When BaCuSn3 (I4mm) (-1% biaxial strain in the (100) plane) is calculated with optB88-vdW, the DOS within ~0.2 eV of E_F is 0.308 states/eV per atom, the E_strained − E_unstrained is 0.831 meV per atom and the average in-plane normal stress (+ tensile, − compressive) is -0.511 GPa.
We ran PBEsol+SOC on Cr2Fe (P-3m1) (at 2.5 GPa) and found that its DOS within ~0.2 eV of E_F is 1.397 states/eV per atom, its highest spin magnetic moment among all atomic sites is 1.815 μB and its largest orbital moment magnitude on any atom is 0.039 μB.
We ran BEEF-vdW on trigonal ordered SnS1.5Te0.5 (P3m1) and found that its DOS within ~0.2 eV of E_F is 0.295 states/eV per atom.
When ScZr4Tl (Cmmm) is calculated with HSE12s, the DOS within ~0.2 eV of E_F is 0.567 states/eV per atom.
We ran HSE06 on MnP-type nickel monosilicide ([010] axis strained by +2.25%, remaining dimensions unchanged) and found that its DOS within ~0.2 eV of E_F is 0.179 states/eV per atom, its E_strained − E_unstrained is 4.985 meV per atom and its stress along the uniaxial loading direction (positive for tension) is 5.680 GPa.
When tetragonal intermetallic AgCu7 (P4/mmm) is calculated with r2SCAN+SOC, the DOS within ~0.2 eV of E_F is 0.286 states/eV per atom.
When trigonal Zr3W2AlC2 (zirconium tungsten aluminum carbide) (P3m1) is calculated with HSE06, the DOS within ~0.2 eV of E_F is 0.566 states/eV per atom.
When tetragonal intermetallic Ti3Zn2Ga (P4/mmm) ((001)-plane biaxial strain: +0.75%) is calculated with r2SCAN+SOC, the DOS within ~0.2 eV of E_F is 0.905 states/eV per atom, the E_strained − E_unstrained is 0.697 meV per atom and the average in-plane normal stress (+ tensile, − compressive) is 0.828 GPa.
We ran HISS on orthorhombic MgAu3B (magnesium gold boride) (Amm2) and found that its DOS within ~0.2 eV of E_F is 0.252 states/eV per atom.
We ran AM05 on rhombohedral HfV2C2 (hafnium vanadium carbide) (R-3m) and found that its DOS within ~0.2 eV of E_F is 0.420 states/eV per atom.
When monoclinic intermetallic BaPd2Sn2 (C2/m) is calculated with LDA, the DOS within ~0.2 eV of E_F is 0.560 states/eV per atom.
We ran BEEF-vdW on cubic intermetallic YbNi4Au (F-43m) (remark: 4f moments left out) and found that its DOS within ~0.2 eV of E_F is 1.235 states/eV per atom, its degree of spin polarisation around E_F is -25.27 % and its highest spin magnetic moment among all atomic sites is 0.379 μB.
When hexagonal MgY2N (magnesium yttrium nitride) (P63/mmc) is calculated with r2SCAN, the DOS within ~0.2 eV of E_F is 1.037 states/eV per atom.
When tetragonal Ag2Si (silver silicide) (P4/nmm) is calculated with r2SCAN, the DOS within ~0.2 eV of E_F is 0.395 states/eV per atom.
When MnP-type tungsten monophosphide ((001)-plane biaxial strain: +3%) is calculated with vdW-DF3-opt2, the DOS within ~0.2 eV of E_F is 0.473 states/eV per atom, the E_strained − E_unstrained is 22.37 meV per atom and the average in-plane normal stress (+ tensile, − compressive) is 8.035 GPa.
We ran PBEsol on hexagonal TiRuAs (titanium ruthenium arsenide) (P-62m) and found that its DOS within ~0.2 eV of E_F is 0.765 states/eV per atom, its VRH shear modulus G is 89.70 GPa, its Young's modulus (Voigt–Reuss–Hill average) is 235.9 GPa, its second-order elastic constant C11 is 351.8 GPa, its second-order elastic constant C12 is 157.9 GPa and its second-order elastic constant C13 is 148.4 GPa.
We ran r2SCAN on hexagonal titanium(II) selenide (P-6m2) and found that its DOS within ~0.2 eV of E_F is 0.194 states/eV per atom, its Fermi velocity averaged over the Fermi surface is 2.236 10⁵ m/s, its VRH shear modulus G is 86.60 GPa, its Young's modulus (Voigt–Reuss–Hill average) is 210.5 GPa, its second-order elastic constant C11 is 194.3 GPa and its second-order elastic constant C12 is 69.26 GPa.
When orthorhombic intermetallic Sr2Pt2In (Immm) is calculated with LDA, the DOS within ~0.2 eV of E_F is 0.546 states/eV per atom.
When cubic ordered Mg0.5Cd0.5Ag (Fm-3m) is calculated with HSE06, the DOS within ~0.2 eV of E_F is 0.234 states/eV per atom and the Fermi velocity averaged over the Fermi surface is 15.43 10⁵ m/s.
When cubic intermetallic ScCu4Cd (F-43m) (+2.4% biaxial (110) strain at constant perpendicular cell length) is calculated with LDA, the DOS within ~0.2 eV of E_F is 0.490 states/eV per atom, the E_strained − E_unstrained is 15.93 meV per atom and the average in-plane normal stress (+ tensile, − compressive) is 7.469 GPa.
We ran HSE12s on hexagonal Ti4RuAlC2 (titanium ruthenium aluminum carbide) (P-6m2) (at the lattice parameters of Zr4RuAlC2) (remark: doubtful: this method may have relaxed the cell to another structure than the given one) and found that its DOS within ~0.2 eV of E_F is 0.495 states/eV per atom.
We ran r2SCAN on hexagonal intermetallic Be2Nb (P6/mmm) and found that its DOS within ~0.2 eV of E_F is 0.351 states/eV per atom, its Fermi velocity averaged over the Fermi surface is 5.145 10⁵ m/s, its Drude ħω_p (rms average over x, y and z) is 4.803 eV, its in-plane Drude plasma frequency is 3.305 eV, its free-carrier plasma energy in the c direction is 6.882 eV and its direction-averaged ρλ is 11.96 10⁻¹⁶ Ω m².
When monoclinic intermetallic Ta5Pt (C2/m) (+1.5% biaxial (100) strain at constant perpendicular cell length) is calculated with r2SCAN, the DOS within ~0.2 eV of E_F is 0.631 states/eV per atom, the E_strained − E_unstrained is 11.79 meV per atom and the average in-plane normal stress (+ tensile, − compressive) is 6.937 GPa.
We ran HSE06 on A15 Nb3Sn (Pm-3n) (-1.6% uniaxial strain along [001]) and found that its DOS within ~0.2 eV of E_F is 0.928 states/eV per atom.
We ran optB86b-vdW on tetragonal intermetallic MgTa2Sn (P4/mmm) (at the lattice parameters of MgZr2Sn) and found that its DOS within ~0.2 eV of E_F is 0.515 states/eV per atom and its Fermi velocity averaged over the Fermi surface is 4.156 10⁵ m/s.
When orthorhombic intermetallic WPd2 (Immm) (+3% biaxial (001) strain at constant perpendicular cell length) is calculated with PBEsol, the DOS within ~0.2 eV of E_F is 0.603 states/eV per atom, the Fermi velocity averaged over the Fermi surface is 4.868 10⁵ m/s, the E_strained − E_unstrained is 48.22 meV per atom and the average in-plane normal stress (+ tensile, − compressive) is 16.24 GPa.
We ran MS2 on orthorhombic intermetallic HfCuGaAl (Pmmm) and found that its DOS within ~0.2 eV of E_F is 0.325 states/eV per atom and its Fermi velocity averaged over the Fermi surface is 6.580 10⁵ m/s.
We ran LDA on TiNbVW (F-43m) and found that its DOS within ~0.2 eV of E_F is 1.567 states/eV per atom and its Fermi velocity averaged over the Fermi surface is 4.054 10⁵ m/s.
When orthorhombic Ta3MoSi2 (tantalum molybdenum silicide) (Cmmm) is calculated with PBEsol, the DOS within ~0.2 eV of E_F is 0.620 states/eV per atom, the VRH shear modulus G is 63.94 GPa, the Young's modulus (Voigt–Reuss–Hill average) is 174.6 GPa, the Hill-averaged Poisson ratio is 0.366, the polycrystalline longitudinal elastic wave velocity v_l is 4.943 km/s and the polycrystalline shear wave velocity is 2.276 km/s.
When 1T-tantalum(IV) sulfide (P-3m1) ((0001)-plane biaxial strain: +1.2%) is calculated with TM, the DOS within ~0.2 eV of E_F is 0.562 states/eV per atom and the Fermi velocity averaged over the Fermi surface is 4.884 10⁵ m/s.
We ran PBEsol on CaPtMnSi2 (I-4m2) and found that its DOS within ~0.2 eV of E_F is 0.730 states/eV per atom, its degree of spin polarisation around E_F is -50.75 %, its VRH shear modulus G is 67.35 GPa, its Young's modulus (Voigt–Reuss–Hill average) is 172.0 GPa, its second-order elastic constant C11 is 221.6 GPa and its second-order elastic constant C12 is 81.28 GPa.
We ran rVV10 on Ge3S2Se2Te2 (P3m1) and found that its DOS within ~0.2 eV of E_F is 0.515 states/eV per atom.